Task: estimate the r2SCAN+rVV10 result for a free-standing (001) film of 8 cation layers cut from tetragonal (P42/nmc) Hf0.5Zr0.5O2 (indexed on a 3.6 × 3.6 × 5.2 Å cell, Hf and Zr in alternate planes, with 2 × (O replaced by 2 F) on each face per 26 Å² cell) (remark: the same calculation in HSE06 missed its lab check; it may have no barrier to the lower form; only metastable; the k-mesh can miss a band edge).
Answer: ionisation energy (from the bulk band edge, face with the higher vacuum level) 8.80 eV and ionisation energy (from the bulk band edge, face with the lower vacuum level) 8.76 eV